First-principles data

Mg2PN3 [Cc]
functional: r²SCAN
net magnetic moment μ: 0.00 μB per atom

trigonal Sn<sub>4</sub>Ti<sub>8</sub>ON<sub>3</sub> [P-3m1]
functional: r²SCAN
net magnetic moment μ: 0.00 μB per atom

KBiW2O8 [C2/c]
functional: HSE06
net magnetic moment μ: 0.00 μB per atom

cubic Zn<sub>2</sub>La<sub>4</sub>N [Fd-3m]
functional: r²SCAN
remark: the magnetic order is undecided
net magnetic moment μ: 0.12 μB per atom

triclinic PbBe<sub>8</sub>Ge<sub>7</sub>As<sub>4</sub>P<sub>12</sub> [P1]
functional: r²SCANh
net magnetic moment μ: 0.00 μB per atom

cubic Sn<sub>3</sub>CaTe<sub>4</sub> [Pm-3m]
functional: optB86b-vdW
net magnetic moment μ: 0.00 μB per atom

Ba3La8AgF32 [P1]
functional: PBE0
remark: the magnetic order is undecided
net magnetic moment μ: 0.02 μB per atom

orthorhombic CuHf<sub>3</sub>O [Cmcm]
functional: r²SCAN
net magnetic moment μ: 0.00 μB per atom

tetragonal MoHf<sub>3</sub>Sr<sub>24</sub>O<sub>32</sub> [P4/mmm]
functional: r²SCAN
remark: the magnetic order is undecided
net magnetic moment μ: 0.03 μB per atom

monoclinic InHg<sub>2</sub>AgS<sub>4</sub> [Cm]
functional: r²SCAN
net magnetic moment μ: 0.00 μB per atom

orthorhombic Ta<sub>2</sub>TiC [Cmmm]
functional: r²SCAN+rVV10
net magnetic moment μ: 0.00 μB per atom

BaRuP [P4/nmm]
functional: r²SCAN+rVV10
net magnetic moment μ: 0.00 μB per atom

monoclinic CrBiO<sub>3</sub>
functional: r²SCAN+rVV10
net magnetic moment μ: 0.00 μB per atom
measured: saturation moment per atom = 0.01 μB (in a saturating field, approximate weak net moment of antiferromagnet, below 120 K)

orthorhombic CdPt<sub>3</sub> [Cmmm]
functional: r²SCAN
net magnetic moment μ: 0.00 μB per atom

Cd4Al6O12Te [I-43m]
functional: r²SCAN+rVV10
net magnetic moment μ: 0.00 μB per atom

orthorhombic ReSc<sub>3</sub>O [Cmcm]
functional: r²SCAN
remark: the magnetic order is undecided
net magnetic moment μ: 0.04 μB per atom

tetradymite-type Bi<sub>2</sub>TeSe<sub>2</sub>
functional: optB86b-vdW
net magnetic moment μ: 0.00 μB per atom

orthorhombic Pt<sub>2</sub>Ni<sub>3</sub>Fe<sub>3</sub> [Fmmm]
functional: r²SCAN
net magnetic moment μ: 1.58 μB per atom

orthorhombic Y<sub>2</sub>B<sub>4</sub>C [Immm]
functional: r²SCAN
net magnetic moment μ: 0.00 μB per atom

cubic AgRuLa<sub>4</sub> [F-43m]
functional: r²SCAN
net magnetic moment μ: 0.00 μB per atom

monoclinic Au<sub>5</sub>Ba<sub>8</sub> [C2/m]
functional: r²SCAN
remark: the magnetic order is undecided
net magnetic moment μ: 0.02 μB per atom

Ni2V2O7 [P21/c]
functional: r²SCAN+U
remark: the magnetic order is undecided
net magnetic moment μ: 0.00 μB per atom

K2SnO3 [Pnma]
functional: HSE06
net magnetic moment μ: 0.00 μB per atom

orthorhombic VTi<sub>2</sub>O<sub>5</sub> [Cmcm]
functional: r²SCAN
net magnetic moment μ: 0.00 μB per atom